Mg2Ge2AsP3 in C2, No. 5
functional: r2SCAN
incompressibility: 68 GPa